Simulation summary

DFT-r2SCAN gives the Σ3 (112)[1-10] symmetric tilt CSL boundary in CsCl-type RuAl with Al substituted by Cl (one solute atom per 0.87 nm²) (remark: not checked against measurements; the host has moments that may be an artifact) a minimum segregation energy over all sites, relative to a substitutional site in bulk RuAl (negative if bound) of -0.87 eV.